DFT results

crystal  space group  functional  result
TaMn2  P63/mmc  BLYP  spin moment of Ta 0.03 μB; spin moment of Mn 1.06 μB
tantalum trichloride  C2/m, #12  PBEsol  spin moment of Ta 0.00 μB
C15 Laves phase TaV2  -  B3LYP  spin moment of Ta 0.04 μB; spin moment of V 0.07 μB